{"compound": "Au6MnHf", "space_group": "C2/m", "method": "HISS", "theoretical Eg [eV]": 0.0}